Simulation summary

* NiCuAl2 (space group P4/mmm, tetragonal): WC mean density of states in a window of roughly ±0.4 eV centred on E_F 0.240 states/eV per atom
* NbMo3C2N2 (space group P3m1, trigonal), P substitutional on C (next to 6 Mo), on 1 of 8 sublattice sites: GGA-PBEsol mean density of states in a window of roughly ±0.4 eV centred on E_F 0.303 states/eV per atom
* fluorite-type cobalt disilicide, As substitutional on Si, on 1 of 16 sublattice sites: revTPSS mean density of states in a window of roughly ±0.4 eV centred on E_F 0.333 states/eV per atom
* L10 FeNi (space group P4/mmm, tetragonal): SCAN mean density of states in a window of roughly ±0.4 eV centred on E_F 0.610 states/eV per atom, spin polarisation near the Fermi level -56.56 %, largest local spin magnetic moment μ_spin 2.925 Bohr magnetons; vs measured: Fe0.5Ni0.5 (alloy, Fm-3m): ordered moment 2.6 μB (for Fe, neutron diffraction and magnetometry)
* Li3Ag5 (space group P3m1), Zn substituting for Ag (site 4 of 5), 5% Zn: PW91 mean density of states in a window of roughly ±0.4 eV centred on E_F 0.300 states/eV per atom
* HfZr4Ti2N7 (space group Cm, monoclinic): rSCAN mean density of states in a window of roughly ±0.4 eV centred on E_F 0.358 states/eV per atom
* FeIn2S4 (space group I41/amd), Cr substituting for Fe, 1 in 4: rSCAN mean density of states in a window of roughly ±0.4 eV centred on E_F 0.360 states/eV per atom, spin polarisation near the Fermi level -30.94 %, total spin magnetic moment of the cell 16.37 Bohr magnetons, largest local spin magnetic moment μ_spin 3.711 Bohr magnetons
* Hf2TiC3 (space group P-3m1, trigonal), Zr substitutional on Ti, on 1 of 4 sublattice sites: optB88-vdW mean density of states in a window of roughly ±0.4 eV centred on E_F 0.149 states/eV per atom
* Si5C (space group C2/m): GGA-PBEsol mean density of states in a window of roughly ±0.4 eV centred on E_F 0.116 states/eV per atom
* ordered Hf0.2Zr0.6Ti0.2N (space group R3m, rhombohedral), C substitutional on N (site 1 of 5), 20% C doping: revTPSS mean density of states in a window of roughly ±0.4 eV centred on E_F 0.320 states/eV per atom
* ordered Ta0.5Nb0.5P (space group Cm, monoclinic): r²SCAN mean density of states in a window of roughly ±0.4 eV centred on E_F 0.184 states/eV per atom
* BaTaS3 (space group P6_3/mmc, hexagonal): GGA-PBEsol (remark: doubtful) mean density of states in a window of roughly ±0.4 eV centred on E_F 0.259 states/eV per atom
* ordered TaAs0.5P0.5 (space group Amm2, orthorhombic): GGA-PBEsol mean density of states in a window of roughly ±0.4 eV centred on E_F 0.336 states/eV per atom, formation energy referenced to the P63/mmc phases of TaAs and TaP 6.439 meV atom⁻¹
* α-titanium aluminium carbide 312, Mo substitutional on Ti (3-fold site), 16.7% Mo doping: revPBE (remark: doubtful: the average over energy may be far from the value at the Fermi level itself, and can even change the other way) mean density of states in a window of roughly ±0.4 eV centred on E_F 0.329 states/eV per atom
* HfZrWMo3 (space group R3m): GGA-PBEsol mean density of states in a window of roughly ±0.4 eV centred on E_F 0.556 states/eV per atom
* AuSn4 (space group C2/c), neutral Sn interstitial, 30-atom cell: r²SCAN mean density of states in a window of roughly ±0.4 eV centred on E_F 0.403 states/eV per atom
* TaNbCP (space group P-6m2): GGA-PBE mean density of states in a window of roughly ±0.4 eV centred on E_F 0.468 states/eV per atom, formation energy referenced to the P-6m2 phases of TaNbC2 and TaNbP2 341.6 meV atom⁻¹
* ordered In1.5Al1.5N2P (space group P3m1, trigonal): PBE+D3 mean density of states in a window of roughly ±0.4 eV centred on E_F 0.089 states/eV per atom
* WTaS4 (space group P-3m1), neutral Ta vacancy, 48-atom cell: r²SCAN mean density of states in a window of roughly ±0.4 eV centred on E_F 0.287 states/eV per atom
* RuNi (space group R-3m, rhombohedral), Pt substitutional on Ni, -0.8% (0001) biaxial strain ({111} of the parent cubic lattice), 25% Pt-doped: r²SCAN mean density of states in a window of roughly ±0.4 eV centred on E_F 1.275 states/eV per atom
* Al5BN4P2 (space group P3m1, trigonal), neutral B self-interstitial, 36-atom simulation cell: GGA-PBE mean density of states in a window of roughly ±0.4 eV centred on E_F 0.103 states/eV per atom
* WAsBr (space group Pm): PBE+D3(BJ) mean density of states in a window of roughly ±0.4 eV centred on E_F 0.424 states/eV per atom
* WSi2C3 (space group P3m1), B substituting for C (site 4 of 6), 1 in 24: GGA-PBE mean density of states in a window of roughly ±0.4 eV centred on E_F 0.283 states/eV per atom
* R8 germanium, Ga at a substitutional site (site 2 of 2), on 1 of 32 sublattice sites: rev-vdW-DF2 mean density of states in a window of roughly ±0.4 eV centred on E_F 0.172 states/eV per atom
* Y2CO (space group R-3m, rhombohedral), Cl substitutional on O, on 1 of 7 sublattice sites: GGA-PBEsol (remark: doubtful: the average over energy may be far from the value at the Fermi level itself, and can even change the other way) mean density of states in a window of roughly ±0.4 eV centred on E_F 0.113 states/eV per atom
* Zr4CN3 (space group P4/mmm), neutral Zr vacancy (site 2 of 3), under +2.4% of biaxial strain in the (001) plane, 32-atom cell: GGA-PBEsol mean density of states in a window of roughly ±0.4 eV centred on E_F 0.262 states/eV per atom
* TiWAl6 (space group C2/m, monoclinic), neutral H at an interstitial site, 24-atom simulation cell: revPBE mean density of states in a window of roughly ±0.4 eV centred on E_F 0.313 states/eV per atom
* ordered Hf0.4Ti0.6N (space group R-3m, rhombohedral), C substitutional on N (next to 3 Hf and 3 Ti), 6.67% C doping: optB88-vdW mean density of states in a window of roughly ±0.4 eV centred on E_F 0.371 states/eV per atom
* L10 PtFe, neutral H at an interstitial site, 32-atom simulation cell: BLYP (remark: not the ground state) mean density of states in a window of roughly ±0.4 eV centred on E_F 1.035 states/eV per atom, total spin magnetic moment of the cell 0.000 Bohr magnetons, largest local spin magnetic moment μ_spin 2.901 Bohr magnetons
* ordered Si1.5Ge0.5C (space group P3m1, trigonal), Sb substitutional on Ge, on 1 of 4 sublattice sites: GFN1-xTB (tight binding) mean density of states in a window of roughly ±0.4 eV centred on E_F 0.178 states/eV per atom
* cubic perovskite BaNbO3: GGA-PBEsol mean density of states in a window of roughly ±0.4 eV centred on E_F 0.255 states/eV per atom
* ZrSnS2Se2 (space group Pm), neutral S vacancy (next to 1 Sn and 2 Zr), 24-atom cell: LDA (remark: doubtful) mean density of states in a window of roughly ±0.4 eV centred on E_F 0.177 states/eV per atom